Relaxed structures from a DFT study of As on Ga's site at the As core of the Frank partial of vacancy type in GaAs (F-43m)

They can include metastable forms and reference structures, such as a clean host or a free molecule. Learned potentials proposed many of the starting structures, and made any amorphous part.

The defect in the dipole's cell (As309Ga307, charge +1), relaxed in r2SCAN:
616
Lattice="21.3215 -21.2769 -1.8854 20.0624 21.2769 1.9412 0 0 16.0337" pbc="T T T"
As 23.978 -11.885 0.047
Ga 26.297 -11.052 0.026
As 26.293 -8.592 0.033
Ga 28.534 -7.613 0.009
As 33.066 -7.425 0.037
Ga 7.861 -6.651 0.039
As 28.504 -5.205 0.023
Ga 24.004 -4.549 0.043
As 7.9 -4.191 0.026
Ga 30.547 -3.879 0.036
Ga 10.265 -3.622 -0.042
Ga 3.343 -2.975 0.025
As 24.097 -2.113 0.042
Ga 29.533 -1.694 0.037
Ga 26.358 -1.223 0.022
As 3.481 -0.494 0.035
As 37.708 -0.35 0.046
As 19.106 -18.342 0.089
Ga 21.494 -17.585 0.09
As 21.595 -15.121 0.069
Ga 23.958 -14.351 0.052
Ga 16.954 -14.102 0.075
As 17.004 -11.635 0.07
Ga 19.352 -10.951 0.064
Ga 12.435 -10.408 0.076
As 19.378 -8.5 0.064
As 12.445 -7.953 0.088
Ga 21.701 -7.759 0.053
Ga 14.813 -7.387 0.06
Ga 35.276 -6.242 0.054
As 21.703 -5.312 0.056
As 14.837 -4.953 0.064
Ga 17.185 -4.325 0.071
As 35.276 -3.721 0.05
Ga 37.638 -2.844 0.054
As 17.233 -1.905 0.095
Ga 19.551 -1.172 0.072
Ga 12.64 -0.582 0.095
Ga 14.947 2.116 0.226
As 12.584 1.767 0.852
Ga 9.474 7.617 1.822
Ga 7.401 3.481 1.901
As 7.417 6.129 1.906
As 14.143 7.701 1.938
As 9.531 10.07 1.884
Ga 11.689 11.367 1.923
Ga 27.5 -14.324 2.002
As 27.49 -11.809 2.031
Ga 29.683 -10.608 2.027
As 29.758 -8.146 2.036
Ga 25.151 -7.776 2.039
Ga 31.887 -6.768 2.046
As 25.146 -5.323 2.043
Ga 27.401 -4.387 2.026
As 31.881 -4.256 2.042
As 4.479 -3.867 2.03
Ga 6.863 -3.223 2.046
Ga 34.054 -2.922 2.048
As 27.72 -1.955 2.031
As 7.113 -0.741 2.045
As 34.066 -0.299 2.039
Ga 4.79 0.286 2.02
Ga 38.949 0.456 2.049
Ga 31.875 0.994 2.029
As 22.985 1.177 2.048
Ga 25.293 1.952 2.031
As 4.965 2.788 1.998
As 32.159 3.476 2.02
Ga 34.545 4.031 2.022
As 25.302 4.359 2.022
As 18.543 4.527 2.048
Ga 27.65 4.923 2.018
Ga 20.832 5.304 2.028
As 34.658 6.517 2.011
As 27.73 7.356 2.003
As 20.855 7.742 1.995
Ga 30.11 7.858 2.005
Ga 23.169 8.477 1.996
Ga 16.383 8.614 1.973
As 30.128 10.315 1.997
As 23.19 10.918 1.98
As 16.325 11.051 1.951
Ga 25.53 11.595 1.986
Ga 18.628 11.878 1.965
As 25.559 14.038 1.974
As 18.639 14.33 1.954
Ga 20.977 15.103 1.963
As 21.035 17.559 1.955
As 22.682 -18.413 2.097
Ga 17.941 -17.49 2.092
As 25.144 -15.16 2.055
As 18.071 -15.011 2.079
Ga 20.435 -14.281 2.074
As 20.485 -11.817 2.067
As 13.551 -11.338 2.07
Ga 22.823 -11.054 2.053
Ga 15.904 -10.715 2.074
As 22.841 -8.594 2.054
As 15.92 -8.263 2.076
As 8.958 -7.576 2.051
Ga 18.269 -7.622 2.069
Ga 11.307 -6.966 2.062
As 18.287 -5.183 2.076
As 11.315 -4.485 2.062
Ga 20.604 -4.455 2.063
Ga 13.722 -4.103 2.068
As 20.68 -2.018 2.067
As 13.683 -1.705 2.07
Ga 22.989 -1.251 2.051
Ga 16.065 -1.07 2.084
As 16.253 1.323 2.1
Ga 18.521 2.097 2.066
Ga 14.061 5.305 2.098
As 11.638 4.809 2.472
As 12.745 1.512 3.363
As 10.89 6.915 3.665
Ga 12.925 8.316 3.912
As 12.903 10.742 3.926
As 15.15 14.265 3.944
As 17.498 17.603 3.947
As 19.962 20.874 3.944
Ga 26.286 -11.058 4.037
As 26.284 -8.593 4.044
As 12.448 -7.939 4.043
Ga 28.507 -7.579 4.031
As 33.073 -7.454 4.044
As 28.489 -5.181 4.04
Ga 30.544 -3.875 4.044
As 35.276 -3.728 4.049
Ga 3.343 -2.972 4.026
Ga 29.53 -1.692 4.019
Ga 26.36 -1.228 4.046
As 3.481 -0.489 3.999
Ga 1.152 0.392 3.994
As 30.534 0.499 4.037
Ga 35.36 0.52 4.035
As 26.396 1.152 4.045
Ga 15.034 2.13 4.031
As 8.536 2.584 4.003
As 35.62 3.049 4.03
Ga 3.757 3.637 3.98
As 28.738 4.116 4.042
As 21.916 4.451 4.041
Ga 31.128 4.476 4.036
Ga 24.224 5.19 4.043
As 31.217 6.934 4.015
Ga 33.583 7.478 4.018
As 24.278 7.619 4.001
As 17.46 7.789 3.997
Ga 26.619 8.271 3.986
Ga 19.753 8.589 4.003
As 26.646 10.703 3.984
As 19.754 11.035 3.977
Ga 29.021 11.244 3.997
Ga 15.145 11.792 3.954
Ga 22.079 11.791 3.983
As 22.112 14.242 3.971
Ga 24.463 14.946 3.98
Ga 17.469 15.137 3.956
Ga 19.867 18.399 3.954
As 19.109 -18.343 4.099
Ga 21.499 -17.587 4.101
As 21.595 -15.123 4.08
Ga 23.957 -14.353 4.064
Ga 16.953 -14.107 4.081
As 23.97 -11.886 4.059
As 17.005 -11.64 4.075
Ga 19.354 -10.952 4.072
Ga 12.443 -10.394 4.059
As 19.379 -8.501 4.072
Ga 21.704 -7.761 4.06
Ga 14.811 -7.363 4.086
Ga 7.86 -6.655 4.061
Ga 35.275 -6.253 4.058
As 21.706 -5.314 4.064
As 14.828 -4.923 4.097
Ga 24.008 -4.552 4.051
Ga 17.181 -4.319 4.081
As 7.898 -4.191 4.067
Ga 37.635 -2.846 4.061
As 24.097 -2.117 4.056
As 17.231 -1.898 4.073
Ga 19.549 -1.165 4.061
Ga 12.691 -0.775 4.134
As 37.706 -0.351 4.051
Ga 8.233 0.08 4.127
As 19.553 1.267 4.099
Ga 21.856 2.017 4.054
As 15.177 4.525 4.087
Ga 17.443 5.356 4.051
Ga 10.263 -3.654 4.169
Ga 10.992 3.082 4.174
As 10.342 -1.235 4.808
Ga 28.613 1.826 4.798
Ga 9.575 7.327 5.797
As 9.608 9.881 5.833
As 7.37 6.134 5.891
As 14.007 7.546 5.945
Ga 11.688 11.325 5.929
Ga 27.51 -14.324 6.043
As 27.499 -11.814 6.034
Ga 29.72 -10.667 5.957
As 29.772 -8.186 6.003
Ga 31.885 -6.774 6.038
Ga 27.398 -4.378 6.047
As 31.882 -4.257 6.045
As 4.463 -3.859 6.037
As 27.737 -1.95 6.046
As 34.125 -0.332 6.046
Ga 4.658 0.327 6.02
Ga 31.934 0.872 6.038
Ga 25.22 1.912 6.039
As 4.956 2.809 5.988
As 32.156 3.411 6.028
Ga 7.384 3.583 5.994
Ga 34.53 4.022 6.033
As 25.343 4.34 6.029
Ga 27.675 5.058 6.024
Ga 20.81 5.292 6.047
As 34.657 6.509 6.025
As 27.717 7.455 6.01
As 20.867 7.733 6.003
Ga 30.115 7.879 6.013
Ga 16.264 8.529 5.985
Ga 23.178 8.479 6.004
As 30.137 10.331 6.005
As 23.192 10.918 5.989
As 16.289 10.99 5.964
Ga 25.537 11.578 5.995
Ga 18.598 11.848 5.976
As 25.561 14.027 5.988
As 18.626 14.308 5.963
Ga 20.967 15.093 5.971
As 21.033 17.553 5.96
As 22.694 -18.41 6.108
Ga 17.938 -17.488 6.098
As 25.151 -15.158 6.071
As 18.07 -15.009 6.088
Ga 20.434 -14.28 6.083
As 20.484 -11.816 6.076
As 13.541 -11.317 6.076
Ga 22.821 -11.052 6.066
Ga 15.903 -10.727 6.079
As 22.84 -8.592 6.065
As 15.921 -8.28 6.078
Ga 25.15 -7.776 6.051
As 8.977 -7.586 6.061
Ga 18.268 -7.626 6.077
Ga 11.36 -7.095 6.076
As 25.146 -5.322 6.056
As 18.282 -5.189 6.082
As 11.406 -4.667 6.082
Ga 20.599 -4.461 6.069
Ga 13.736 -3.995 6.105
Ga 6.83 -3.179 6.058
Ga 34.068 -2.941 6.053
As 20.651 -2.025 6.073
Ga 22.965 -1.262 6.058
Ga 16.189 -1.021 6.094
As 6.916 -0.65 6.073
Ga 38.956 0.454 6.057
As 22.939 1.166 6.055
As 16.036 1.384 6.146
Ga 18.376 2.114 6.088
As 18.507 4.539 6.078
Ga 13.895 5.098 6.067
As 13.837 -1.543 6.152
As 12.083 3.468 6.317
As 10.369 -1.19 7.339
Ga 28.614 1.827 7.271
As 10.726 6.858 7.852
Ga 12.836 8.217 7.941
As 12.879 10.678 7.937
Ga 26.3 -11.058 8.049
Ga 28.535 -7.616 8.023
As 33.066 -7.44 8.048
As 28.504 -5.207 8.038
As 7.911 -4.18 8.043
Ga 30.546 -3.88 8.049
Ga 10.273 -3.622 7.982
Ga 3.35 -2.962 8.041
Ga 26.357 -1.223 8.039
Ga 8.317 0.195 7.956
Ga 1.157 0.395 8.029
As 30.533 0.498 8.037
As 26.398 1.156 8.033
As 8.583 2.807 8.033
As 35.619 3.047 8.036
Ga 3.776 3.641 7.996
As 28.739 4.121 8.01
As 21.921 4.448 8.045
Ga 31.129 4.477 8.016
Ga 24.227 5.189 8.016
As 31.218 6.935 8.015
Ga 33.58 7.492 8.022
As 24.278 7.618 8.012
As 17.453 7.784 7.986
Ga 26.619 8.268 8.031
Ga 19.748 8.585 7.994
As 26.644 10.7 8.01
As 19.753 11.032 7.981
Ga 29.018 11.238 8.009
Ga 15.115 11.768 7.958
Ga 22.078 11.791 7.988
As 22.11 14.243 7.978
As 15.141 14.252 7.952
Ga 24.46 14.95 7.983
Ga 17.463 15.131 7.963
As 17.499 17.601 7.954
Ga 19.872 18.401 7.962
As 19.985 20.878 7.953
As 19.105 -18.341 8.102
Ga 21.493 -17.582 8.102
As 21.597 -15.12 8.087
Ga 23.961 -14.348 8.079
Ga 16.955 -14.102 8.091
As 23.979 -11.883 8.066
As 17.006 -11.635 8.086
Ga 19.354 -10.951 8.081
Ga 12.437 -10.406 8.093
As 26.294 -8.596 8.051
As 19.378 -8.5 8.08
As 12.447 -7.951 8.105
Ga 21.702 -7.76 8.07
Ga 14.814 -7.382 8.078
Ga 7.866 -6.648 8.056
Ga 35.272 -6.251 8.066
As 21.703 -5.313 8.072
As 14.837 -4.946 8.082
Ga 24.005 -4.55 8.059
Ga 17.185 -4.32 8.089
As 35.275 -3.727 8.065
Ga 37.634 -2.847 8.069
As 24.096 -2.115 8.058
As 17.23 -1.898 8.114
Ga 29.532 -1.695 8.051
Ga 19.549 -1.17 8.091
Ga 12.673 -0.571 8.129
As 3.491 -0.478 8.051
As 37.704 -0.352 8.061
Ga 35.359 0.518 8.058
As 19.557 1.261 8.06
Ga 21.857 2.015 8.059
As 15.091 4.536 8.123
Ga 17.377 5.355 8.082
Ga 14.925 2.134 8.249
Ga 10.73 4.331 8.158
As 12.563 1.769 8.931
Ga 9.481 7.571 9.803
As 14.099 7.669 9.945
As 9.539 10.033 9.892
Ga 11.684 11.349 9.927
Ga 29.686 -10.617 10.028
As 29.76 -8.153 10.047
Ga 27.402 -4.389 10.042
As 4.5 -3.844 10.043
Ga 6.888 -3.179 10.044
As 27.721 -1.956 10.046
As 7.164 -0.667 10.032
Ga 4.806 0.306 10.031
Ga 31.875 0.993 10.045
Ga 25.293 1.951 10.048
As 4.968 2.807 10.019
As 32.159 3.475 10.036
Ga 7.378 3.591 10.029
Ga 34.545 4.031 10.038
As 25.304 4.358 10.038
Ga 27.651 4.922 10.034
Ga 20.818 5.303 10.045
As 7.377 6.172 9.954
As 34.659 6.517 10.027
As 27.732 7.356 10.019
As 20.855 7.742 10.007
Ga 30.113 7.856 10.022
Ga 23.169 8.479 10.01
Ga 16.346 8.595 9.982
As 30.131 10.312 10.013
As 23.193 10.921 9.996
As 16.312 11.035 9.967
Ga 25.533 11.6 10.002
Ga 18.619 11.871 9.98
As 25.564 14.045 9.99
As 18.637 14.325 9.97
Ga 20.978 15.104 9.98
As 21.04 17.562 9.971
As 22.672 -18.412 10.109
Ga 17.941 -17.49 10.107
As 25.142 -15.161 10.087
As 18.071 -15.011 10.096
Ga 20.436 -14.282 10.093
Ga 27.499 -14.323 10.076
As 20.485 -11.817 10.084
As 27.489 -11.809 10.062
As 13.552 -11.339 10.086
Ga 22.823 -11.054 10.073
Ga 15.905 -10.716 10.09
As 22.842 -8.594 10.071
As 15.921 -8.263 10.091
Ga 25.152 -7.776 10.056
As 8.962 -7.58 10.063
Ga 18.27 -7.622 10.085
Ga 11.31 -6.966 10.078
Ga 31.886 -6.77 10.053
As 25.146 -5.323 10.06
As 18.288 -5.183 10.092
As 11.318 -4.482 10.085
Ga 20.604 -4.455 10.079
As 31.881 -4.257 10.054
Ga 13.723 -4.099 10.089
Ga 34.053 -2.922 10.061
As 20.679 -2.018 10.084
As 13.685 -1.697 10.106
Ga 22.989 -1.252 10.067
Ga 16.067 -1.063 10.109
As 34.065 -0.3 10.055
Ga 38.946 0.457 10.061
As 22.985 1.176 10.062
As 16.235 1.332 10.122
Ga 18.509 2.1 10.084
As 18.523 4.529 10.067
Ga 13.978 5.276 10.156
As 11.554 4.756 10.577
As 12.715 1.537 11.48
As 10.866 6.907 11.688
Ga 12.911 8.312 11.924
As 12.896 10.741 11.938
Ga 28.51 -7.581 12.043
Ga 3.343 -2.972 12.036
Ga 29.531 -1.693 12.035
As 3.475 -0.49 11.998
Ga 1.148 0.393 12
As 35.62 3.05 12.047
Ga 3.742 3.637 12.004
As 31.218 6.933 12.032
Ga 33.584 7.477 12.034
As 24.278 7.619 12.015
As 17.458 7.789 11.999
Ga 26.619 8.271 12.001
Ga 19.752 8.59 12.011
As 26.647 10.704 11.999
As 19.757 11.038 11.99
Ga 29.023 11.24 12.011
Ga 15.14 11.79 11.968
Ga 22.082 11.797 11.997
As 15.148 14.263 11.958
As 22.121 14.251 11.986
Ga 24.475 14.961 11.996
Ga 17.468 15.136 11.97
As 17.498 17.603 11.961
Ga 19.866 18.399 11.968
As 19.958 20.875 11.955
As 19.107 -18.343 12.115
Ga 21.495 -17.588 12.118
As 21.593 -15.124 12.1
Ga 23.955 -14.355 12.093
Ga 16.953 -14.107 12.098
As 23.97 -11.887 12.08
As 17.005 -11.641 12.091
Ga 26.284 -11.052 12.061
Ga 19.353 -10.953 12.089
Ga 12.443 -10.397 12.074
As 26.284 -8.589 12.063
As 19.38 -8.501 12.088
As 12.448 -7.942 12.059
Ga 21.704 -7.761 12.077
Ga 14.812 -7.366 12.101
As 33.07 -7.44 12.057
Ga 7.86 -6.66 12.066
Ga 35.276 -6.245 12.07
As 21.707 -5.314 12.08
As 28.49 -5.183 12.054
As 14.828 -4.926 12.113
Ga 24.009 -4.551 12.067
Ga 17.182 -4.321 12.097
As 7.896 -4.198 12.063
Ga 30.546 -3.877 12.058
As 35.276 -3.723 12.063
Ga 37.636 -2.843 12.076
As 24.099 -2.116 12.072
As 17.23 -1.9 12.092
Ga 19.549 -1.166 12.078
Ga 26.361 -1.229 12.063
As 37.707 -0.349 12.066
As 30.535 0.498 12.054
Ga 35.36 0.52 12.051
As 26.398 1.151 12.06
As 19.554 1.265 12.111
Ga 21.856 2.016 12.067
Ga 15.032 2.131 12.066
As 8.531 2.587 12.066
As 28.739 4.115 12.058
As 15.144 4.527 12.129
As 21.916 4.45 12.051
Ga 31.129 4.475 12.053
Ga 24.224 5.19 12.056
Ga 17.418 5.355 12.073
Ga 10.259 -3.658 12.194
Ga 12.677 -0.776 12.169
Ga 8.238 0.079 12.162
Ga 10.975 3.149 12.343
As 10.33 -1.247 12.845
Ga 28.614 1.825 12.815
Ga 9.564 7.34 13.798
As 7.391 6.079 13.943
As 9.602 9.899 13.851
Ga 11.685 11.343 13.935
Ga 29.711 -10.655 13.973
As 29.772 -8.177 14.022
As 4.441 -3.884 14.05
As 6.858 -0.738 14.033
Ga 4.636 0.303 14.029
As 4.923 2.786 14
As 32.157 3.411 14.045
Ga 34.531 4.021 14.05
As 25.343 4.34 14.043
Ga 27.675 5.058 14.039
As 34.656 6.509 14.041
As 27.716 7.455 14.026
As 14.044 7.593 13.952
As 20.867 7.734 14.014
Ga 30.115 7.878 14.029
Ga 16.3 8.55 13.994
Ga 23.178 8.479 14.017
As 30.136 10.33 14.021
As 23.192 10.918 14.003
As 16.3 11.007 13.978
Ga 25.536 11.577 14.009
Ga 18.608 11.857 13.989
As 25.56 14.026 14.002
As 18.63 14.316 13.978
Ga 20.971 15.096 13.985
As 21.034 17.556 13.973
As 22.686 -18.413 14.127
Ga 17.939 -17.489 14.117
As 25.16 -15.167 14.089
As 18.067 -15.01 14.105
Ga 20.43 -14.281 14.101
Ga 27.527 -14.331 14.061
As 20.483 -11.816 14.094
As 27.499 -11.817 14.051
As 13.54 -11.318 14.093
Ga 22.819 -11.051 14.083
Ga 15.902 -10.729 14.095
As 22.84 -8.591 14.082
As 15.921 -8.282 14.094
Ga 25.149 -7.771 14.068
As 8.972 -7.586 14.075
Ga 18.268 -7.628 14.093
Ga 11.357 -7.102 14.091
Ga 31.885 -6.768 14.056
As 25.146 -5.318 14.073
As 18.283 -5.191 14.097
As 11.402 -4.679 14.1
Ga 20.599 -4.462 14.085
Ga 27.401 -4.379 14.063
As 31.881 -4.252 14.063
Ga 13.731 -4.006 14.121
Ga 6.805 -3.233 14.053
Ga 34.069 -2.938 14.07
As 20.653 -2.027 14.088
As 27.74 -1.951 14.063
Ga 22.967 -1.262 14.074
Ga 16.181 -1.031 14.114
As 34.127 -0.33 14.064
Ga 38.957 0.454 14.072
Ga 31.934 0.872 14.055
As 22.941 1.166 14.068
Ga 25.221 1.911 14.054
Ga 18.386 2.112 14.101
Ga 7.358 3.473 14.088
As 18.515 4.538 14.084
Ga 13.897 5.161 14.122
Ga 20.816 5.293 14.056
As 13.828 -1.559 14.173
As 16.052 1.374 14.162
As 12.014 3.631 14.531
Ga 28.614 1.827 15.288
As 10.313 -1.202 15.374
As 10.82 7.164 15.871
Ga 8.135 0.098 15.961
Ga 1.155 0.391 16.047
As 26.398 1.157 16.05
As 8.579 2.526 16.004
Ga 3.767 3.626 16.015
As 28.738 4.122 16.027
Ga 31.129 4.477 16.033
Ga 24.229 5.189 16.03
As 31.216 6.936 16.033
Ga 33.579 7.492 16.039
As 24.275 7.618 16.028
As 17.468 7.79 16.003
Ga 26.617 8.267 16.047
Ga 12.979 8.365 15.958
Ga 19.759 8.587 16.009
As 26.642 10.699 16.026
As 12.909 10.78 15.953
As 19.754 11.032 15.997
Ga 29.015 11.239 16.024
Ga 15.152 11.818 15.974
Ga 22.077 11.786 16.005
As 22.102 14.235 15.994
As 15.154 14.286 15.968
Ga 24.448 14.933 16
Ga 17.476 15.148 15.978
As 17.504 17.613 15.969
Ga 19.877 18.406 15.977
As 19.988 20.881 15.967
As 30.533 0.499 16.055
Ga 35.361 0.518 16.077
As 19.564 1.259 16.074
Ga 21.863 2.014 16.074
As 35.619 3.047 16.054
As 21.924 4.449 16.057
As 15.14 4.524 16.12
Ga 17.41 5.36 16.095
As 10.528 4.775 16.175
